DFT results

| compound | case | functional | remark | ²H quadrupole coupling C_Q (eQV_zz/h) [MHz] | η (EFG) |
|---|---|---|---|---|---|
| amorphous indium gallium zinc oxide with an atomic ratio of In:Ga:Zn = 3:2:1 | H atom (neighbours In at 1.77 Å (which has 5 O), Ga at 1.87 Å (4 O); nearest O at 2.42 and 2.43 Å; H at 2.13 Å) at an O vacancy holding two H (charge 0; as two H on metals; the missing O was bonded to 3 In and 1 Ga; nearest metals In at 2.1 Å, Ga at 2.2 Å, In at 2.4 Å, In at 2.4 Å and Ga at 3.7 Å) | LAK on r²SCAN geometries | such values missed their lab check, which had only other elements; a learned potential made the glass | 0.076 | 0.09 |
| non-crystalline InGaZnO4 formed by cooling at 3 kelvin per picosecond | H atom (of a hydroxyl; nearest O at 0.982 and 1.82 Å; its O has Ga at 1.95 Å (which has 5 O), In at 2.12 Å (6 O)) at interstitial H (charge +1; as a hydroxyl; nearest metals Ga at 2.3 Å, Ga at 2.6 Å, In at 2.8 Å, Zn at 2.9 Å and In at 3.0 Å) | HSE06 on r²SCAN geometries | such values missed their lab check, which had only other elements; a learned potential made the glass; includes a lasting rearrangement of the glass | 0.243 | 0.04 |
| amorphous oxide of Ga and Zn in the atomic ratio 1:1 | H atom (of a hydroxyl; nearest O at 0.966 and 2.50 Å; its O has Ga at 1.87 Å (which has 4 O), Zn at 2.00 Å (4 O)) at interstitial H (charge +1; as a hydroxyl; nearest metals Ga at 2.4 Å, Zn at 2.6 Å, Ga at 3.2 Å, Zn at 3.4 Å and Zn at 3.6 Å) | LAK on r²SCAN geometries | such values missed their lab check, which had only other elements; a learned potential made the glass; includes a lasting rearrangement of the glass | 0.302 | 0.06 |
| amorphous indium gallium zinc oxide with an atomic ratio of In:Ga:Zn = 4:2:3 | H atom (neighbours Zn at 1.57 Å (which has 3 O), In at 2.08 Å (5 O); nearest O at 2.38 and 2.53 Å) at an O vacancy holding one H (charge -1; as H on metal; the missing O was bonded to 3 In and 1 Zn; nearest metals In at 2.0 Å, In at 2.0 Å, Zn at 2.3 Å, In at 2.7 Å and Zn at 3.2 Å) | DFT (r2SCAN) | such values missed their lab check, which had only other elements; a learned potential made the glass; it may ionize in a larger cell; metals trap two of the electrons, and in HSE06 such forms are almost never as stable as charge +1 | 0.066 | 0.20 |
| amorphous oxide of In and Ga in the atomic ratio 1:5 | H atom (neighbours Ga at 1.58 Å (which has 3 O), Ga at 2.19 Å (5 O); nearest O at 2.62 and 2.66 Å) at an O vacancy holding one H (charge -1; as H on metal; the missing O was bonded to 3 Ga; nearest metals Ga at 2.0 Å, Ga at 2.2 Å, Ga at 2.2 Å, Ga at 3.4 Å and In at 3.5 Å) | LAK on r²SCAN geometries | such values missed their lab check, which had only other elements; a learned potential made the glass; it may ionize in a larger cell; metals trap two of the electrons, and in HSE06 such forms are almost never as stable as charge +1 | 0.085 | 0.08 |
| amorphous oxide of Ga and Zn in the atomic ratio 1:2 | H atom (neighbours Zn at 1.58 Å (which has 3 O), Zn at 1.96 Å (4 O); nearest O at 2.61 and 2.62 Å) at interstitial H (charge -1; as H on metal; nearest metals Zn at 1.6 Å, Zn at 2.0 Å, Zn at 2.7 Å, Zn at 2.9 Å and Zn at 3.0 Å) | LAK on r²SCAN geometries | such values missed their lab check, which had only other elements; a learned potential made the glass; usually not the lowest form at this charge; includes a lasting rearrangement of the glass | 0.058 | 0.43 |
| amorphous indium gallium zinc oxide with an atomic ratio of In:Ga:Zn = 1:2:1 | H atom (neighbours Ga at 1.61 Å (which has 3 O), Zn at 1.78 Å (3 O); nearest O at 2.45 and 2.56 Å; H at 2.23 Å) at an O vacancy holding two H (charge 0; as two H on metals; the missing O was bonded to 2 Ga and 1 Zn; nearest metals Zn at 1.7 Å, Ga at 1.9 Å, Ga at 2.1 Å, Ga at 3.1 Å and Zn at 3.3 Å) | DFT (r2SCAN) | such values missed their lab check, which had only other elements; a learned potential made the glass | 0.079 | 0.24 |
| amorphous indium gallium zinc oxide with an atomic ratio of In:Ga:Zn = 4:1:1 | H atom (neighbours Ga at 1.59 Å (which has 3 O), In at 2.40 Å (5 O); nearest O at 2.50 and 2.75 Å) at an O vacancy holding one H (charge +1; as H on metal; the missing O was bonded to 2 In and 1 Ga; nearest metals Ga at 1.7 Å, In at 2.4 Å, In at 2.6 Å, In at 3.3 Å and In at 3.6 Å) | DFT (r2SCAN) | such values missed their lab check, which had only other elements; a learned potential made the glass | 0.068 | 0.15 |
| amorphous indium gallium zinc oxide with an atomic ratio of In:Ga:Zn = 3:1:2 | H atom (of a hydroxyl; nearest O at 0.972 and 1.93 Å; its O has Zn at 2.09 Å (which has 5 O), In at 2.21 Å (6 O), In at 2.39 Å (6 O)) at interstitial H (charge -1; as a hydroxyl; nearest metals In at 2.5 Å, In at 2.6 Å, Zn at 2.6 Å, Zn at 2.7 Å and Zn at 2.7 Å) | LAK on r²SCAN geometries | such values missed their lab check, which had only other elements; a learned potential made the glass; metals trap two of the electrons, and in HSE06 such forms are almost never as stable as charge +1; includes a lasting rearrangement of the glass | 0.274 | 0.06 |
| amorphous indium gallium zinc oxide with an atomic ratio of In:Ga:Zn = 5:1:6 | H atom (neighbours Zn at 1.71 Å (which has 4 O), In at 1.87 Å (5 O), Zn at 2.17 Å (3 O); nearest O at 2.62 and 2.63 Å) at interstitial H (charge -1; as H on metal; nearest metals Zn at 1.7 Å, In at 1.9 Å, Zn at 2.2 Å, Zn at 3.3 Å and Zn at 3.3 Å) | DFT (r2SCAN) | such values missed their lab check, which had only other elements; a learned potential made the glass; usually not the lowest form at this charge | 0.067 | 0.13 |
| amorphous indium gallium zinc oxide with an atomic ratio of In:Ga:Zn = 2:1:2 | H atom (of a hydroxyl; nearest O at 0.991 and 1.71 Å; its O has Zn at 2.02 Å (which has 5 O), In at 2.33 Å (5 O), In at 2.33 Å (5 O)) at interstitial H (charge -1; as a hydroxyl; nearest metals Zn at 2.5 Å, In at 2.7 Å, In at 2.8 Å, In at 3.0 Å and Zn at 3.1 Å) | DFT (r2SCAN) | such values missed their lab check, which had only other elements; a learned potential made the glass; metals trap two of the electrons, and in HSE06 such forms are almost never as stable as charge +1; includes a lasting rearrangement of the glass | 0.219 | 0.03 |
| amorphous oxide of In and Zn in the atomic ratio 1:3 | H atom (neighbours Zn at 1.55 Å (which has 3 O), Zn at 1.83 Å (4 O), Zn at 2.13 Å (4 O); nearest O at 2.14 and 2.52 Å) at interstitial H (charge -1; as H on metal; nearest metals Zn at 1.5 Å, Zn at 1.8 Å, Zn at 2.1 Å, Zn at 2.7 Å and Zn at 3.1 Å) | DFT (r2SCAN) | such values missed their lab check, which had only other elements; a learned potential made the glass; usually not the lowest form at this charge | 0.073 | 0.43 |
| In2O3 in the amorphous phase | H atom (of a hydroxyl; nearest O at 0.995 and 1.67 Å; its O has In at 2.17 Å (which has 5 O), In at 2.33 Å (6 O), In at 2.43 Å (5 O)) at interstitial H (charge -1; as a hydroxyl; nearest metals In at 2.5 Å, In at 2.6 Å, In at 2.8 Å, In at 2.8 Å and In at 3.0 Å) | DFT (r2SCAN) | such values missed their lab check, which had only other elements; a learned potential made the glass; it may ionize in a larger cell; metals trap two of the electrons, and in HSE06 such forms are almost never as stable as charge +1; includes a lasting rearrangement of the glass | 0.204 | 0.03 |
| amorphous In-Ga-Zn oxide (In:Ga:Zn = 2:1:3) | H atom (neighbours In at 1.76 Å (which has 4 O), Zn at 1.99 Å (4 O); nearest O at 2.48 and 2.52 Å; H at 2.17 Å) at an O vacancy holding two H (charge 0; as two H on metals; the missing O was bonded to 3 In and 1 Zn; nearest metals In at 2.0 Å, Zn at 2.3 Å, In at 2.5 Å, In at 2.5 Å and Zn at 2.6 Å) | LAK on r²SCAN geometries | such values missed their lab check, which had only other elements; a learned potential made the glass | 0.064 | 0.06 |
| amorphous In-Ga-Zn oxide (In:Ga:Zn = 3:1:1) | H atom (neighbours Ga at 1.54 Å (which has 3 O); nearest O at 2.37 and 2.38 Å) at an O vacancy with one H 3.4 Å away (charge -1; as H on metal; the missing O was bonded to 2 In, 1 Ga and 1 Zn; the metals nearest to the vacant site are In at 1.9 Å, In at 1.9 Å, In at 2.5 Å, Zn at 2.5 Å and Ga at 3.3 Å) | LAK on r²SCAN geometries | such values missed their lab check, which had only other elements; a learned potential made the glass; metals trap two of the electrons, and in HSE06 such forms are almost never as stable as charge +1 | 0.083 | 0.10 |
| amorphous indium gallium zinc oxide with an atomic ratio of In:Ga:Zn = 10:1:1 | H atom (of a hydroxyl; nearest O at 1.017 and 1.53 Å; its O has In at 2.08 Å (which has 3 O), In at 2.21 Å (6 O), In at 2.43 Å (5 O)) at interstitial H (charge -1; as a hydroxyl; nearest metals In at 2.6 Å, In at 2.6 Å, In at 2.7 Å, In at 2.8 Å and In at 3.1 Å) | DFT (r2SCAN) | such values missed their lab check, which had only other elements; a learned potential made the glass; it may ionize in a larger cell; metals trap two of the electrons, and in HSE06 such forms are almost never as stable as charge +1 | 0.155 | 0.07 |
| amorphous oxide of Ga and Zn in the atomic ratio 2:1 | H atom (of a hydroxyl; nearest O at 1.008 and 1.60 Å; its O has Ga at 1.84 Å (which has 4 O), Ga at 1.93 Å (5 O)) at interstitial H (charge +1; as a hydroxyl; nearest metals Ga at 2.3 Å, Ga at 2.5 Å, Ga at 2.5 Å, Ga at 2.7 Å and Zn at 2.8 Å) | LAK on r²SCAN geometries | such values missed their lab check, which had only other elements; a learned potential made the glass; includes a lasting rearrangement of the glass | 0.164 | 0.17 |
| amorphous oxide of In and Ga in the atomic ratio 1:2 | H atom (of a hydroxyl; nearest O at 0.979 and 2.08 Å; its O has Ga at 1.96 Å (which has 5 O), In at 2.18 Å (6 O), In at 2.60 Å (4 O)) at interstitial H (charge -1; as a hydroxyl; nearest metals Ga at 2.5 Å, In at 2.7 Å, Ga at 3.1 Å, In at 3.2 Å and Ga at 3.2 Å) | HSE06 on r²SCAN geometries | such values missed their lab check, which had only other elements; a learned potential made the glass; the structure isn't a minimum in HSE06; metals trap two of the electrons, and in HSE06 such forms are almost never as stable as charge +1; includes a lasting rearrangement of the glass | 0.256 | 0.06 |
| amorphous oxide of In and Ga in the atomic ratio 2:1 | H atom (neighbours Ga at 1.53 Å (which has 3 O), In at 2.31 Å (6 O); nearest O at 2.46 and 2.47 Å) at an O vacancy with one H 4.1 Å away (charge -1; as H on metal; the missing O was bonded to 1 In and 2 Ga; the metals nearest to the vacant site are In at 1.6 Å, In at 1.6 Å, In at 2.9 Å, In at 3.2 Å and Ga at 3.5 Å) | LAK on r²SCAN geometries | such values missed their lab check, which had only other elements; a learned potential made the glass; metals trap two of the electrons, and in HSE06 such forms are almost never as stable as charge +1 | 0.091 | 0.21 |
| amorphous indium gallium zinc oxide with an atomic ratio of In:Ga:Zn = 2:3:1 | H atom (of a hydroxyl; nearest O at 0.967 and 2.56 Å; its O has Zn at 2.01 Å (which has 5 O), Ga at 2.16 Å (5 O), In at 2.31 Å (5 O)) at interstitial H (charge -1; as a hydroxyl; nearest metals Zn at 2.4 Å, In at 2.5 Å, In at 2.5 Å, Ga at 2.7 Å and Ga at 2.7 Å) | HSE06 on r²SCAN geometries | such values missed their lab check, which had only other elements; a learned potential made the glass; metals trap two of the electrons, and in HSE06 such forms are almost never as stable as charge +1 | 0.293 | 0.02 |
| amorphous indium gallium zinc oxide with an atomic ratio of In:Ga:Zn = 1:3:2 | H atom (neighbours Zn at 1.56 Å (which has 3 O), Ga at 1.92 Å (4 O); nearest O at 2.34 and 2.48 Å) at interstitial H (charge -1; as H on metal; nearest metals Zn at 1.6 Å, Ga at 1.9 Å, Ga at 2.7 Å, Zn at 2.7 Å and Zn at 3.6 Å) | DFT (r2SCAN) | such values missed their lab check, which had only other elements; a learned potential made the glass; usually not the lowest form at this charge | 0.066 | 0.34 |
| amorphous oxide of In and Zn in the atomic ratio 1:1 | H atom (of a hydroxyl; nearest O at 0.974 and 1.84 Å; its O has Zn at 2.05 Å (which has 5 O), Zn at 2.05 Å (4 O)) at interstitial H (charge -1; as a hydroxyl; nearest metals Zn at 2.5 Å, Zn at 2.7 Å, In at 2.8 Å, In at 2.8 Å and In at 3.0 Å) | LAK on r²SCAN geometries | such values missed their lab check, which had only other elements; a learned potential made the glass; it may ionize in a larger cell; metals trap two of the electrons, and in HSE06 such forms are almost never as stable as charge +1 | 0.261 | 0.04 |
| amorphous indium gallium zinc oxide with an atomic ratio of In:Ga:Zn = 1:3:6 | H atom (neighbours In at 1.82 Å (which has 5 O), Zn at 1.90 Å (4 O); nearest O at 2.47 and 2.59 Å) at interstitial H (charge -1; as H on metal; nearest metals In at 1.8 Å, Zn at 1.9 Å, Zn at 2.5 Å, Zn at 3.0 Å and Zn at 3.0 Å) | DFT (r2SCAN) | such values missed their lab check, which had only other elements; a learned potential made the glass; usually not the lowest form at this charge | 0.052 | 0.13 |
| amorphous indium gallium zinc oxide with an atomic ratio of In:Ga:Zn = 1:1:2 | H atom (neighbours Zn at 1.61 Å (which has 3 O), Ga at 1.76 Å (4 O); nearest O at 2.36 and 2.46 Å) at interstitial H (charge -1; as H on metal; nearest metals Zn at 1.6 Å, Ga at 1.8 Å, Zn at 2.9 Å, Ga at 3.0 Å and Ga at 3.3 Å) | LAK on r²SCAN geometries | such values missed their lab check, which had only other elements; a learned potential made the glass; usually not the lowest form at this charge; includes a lasting rearrangement of the glass | 0.089 | 0.13 |
| amorphous oxide of Ga and Zn in the atomic ratio 5:1 | H atom (neighbours Ga at 1.53 Å (which has 4 O); nearest O at 2.48 and 2.79 Å) at an O vacancy holding two H (charge 0; as two H on metals; the missing O was bonded to 3 Ga; nearest metals Ga at 1.9 Å, Ga at 2.1 Å, Ga at 2.6 Å, Ga at 3.0 Å and Ga at 3.4 Å) | HSE06 on r²SCAN geometries | such values missed their lab check, which had only other elements; a learned potential made the glass | 0.081 | 0.02 |
| amorphous oxide of In and Zn in the atomic ratio 2:1 | H atom (of a hydroxyl; nearest O at 0.967 and 2.71 Å; its O has Zn at 2.02 Å (which has 4 O), Zn at 2.09 Å (4 O), In at 2.33 Å (6 O)) at interstitial H (charge +1; as a hydroxyl; nearest metals Zn at 2.4 Å, Zn at 2.5 Å, Zn at 2.5 Å, In at 2.8 Å and Zn at 2.9 Å) | HSE06 on r²SCAN geometries | such values missed their lab check, which had only other elements; a learned potential made the glass | 0.305 | 0.01 |
| amorphous indium gallium zinc oxide with an atomic ratio of In:Ga:Zn = 5:1:3 | H atom (neighbours Zn at 1.70 Å (which has 3 O), In at 1.89 Å (5 O); nearest O at 2.48 and 2.53 Å) at interstitial H (charge -1; as H on metal; nearest metals Zn at 1.7 Å, In at 1.9 Å, Zn at 2.5 Å, Ga at 2.9 Å and In at 3.2 Å) | DFT (r2SCAN) | such values missed their lab check, which had only other elements; a learned potential made the glass; usually not the lowest form at this charge | 0.042 | 0.60 |
| amorphous oxide of In and Ga in the atomic ratio 1:1 | H atom (neighbours In at 1.82 Å (which has 5 O), In at 2.44 Å (5 O); nearest O at 2.49 and 2.55 Å) at an O vacancy holding one H (charge -1; as H on metal; the missing O was bonded to 3 In and 1 Ga; nearest metals In at 1.6 Å, Ga at 1.7 Å, In at 2.4 Å, In at 2.4 Å and Ga at 3.6 Å) | LAK on r²SCAN geometries | such values missed their lab check, which had only other elements; a learned potential made the glass; metals trap two of the electrons, and in HSE06 such forms are almost never as stable as charge +1 | 0.047 | 0.18 |
| amorphous oxide of Ga and Zn in the atomic ratio 1:5 | H atom (neighbours Ga at 1.61 Å (which has 3 O), Zn at 1.78 Å (4 O); nearest O at 2.60 and 2.65 Å) at an O vacancy holding one H (charge +1; as H on metal; the missing O was bonded to 1 Ga and 3 Zn; nearest metals Zn at 1.9 Å, Ga at 2.0 Å, Zn at 2.0 Å, Zn at 2.4 Å and Zn at 3.1 Å) | LAK on r²SCAN geometries | such values missed their lab check, which had only other elements; a learned potential made the glass | 0.074 | 0.32 |